Compound  System  Theory  Remark  Harmonic free energy of adsorption at 10 Pa (200 °C) [eV]  Harmonic free energy of adsorption at 10 Pa (300 °C) [eV]  Harmonic free energy of adsorption at 10 Pa (400 °C) [eV]
Al(acac)Cl2 adsorbed on Al-terminated NiAl(100)  acac: acetylacetonate  rev-vdW-DF2  this method missed its lab check on binding energies; an adsorbate has partly split  -2.04  -1.72  -1.41
NO on (131)-oriented C54 TiSi₂ with a mixed Si/Ti terminating layer (crystal axes chosen so that a < b < c)  -  RPBE//rev-vdW-DF2  the same calculation in rev-vdW-DF2 missed its lab check on binding energies  -1.66  -1.40  -1.14
atomic F adsorbed on Al/Ru-terminated RuAl(110)  -  r2SCAN+rVV10//rev-vdW-DF2  the same calculation in rev-vdW-DF2 missed its lab check on binding energies; the slab's lower magnetic state isn't used  -3.60  -3.40  -3.19
AlH2Cl adsorbed on Al/Cu-terminated θ-CuAl2(101)  -  optB88-vdW//rev-vdW-DF2  the same calculation in rev-vdW-DF2 missed its lab check on binding energies  -0.21  0.05  0.30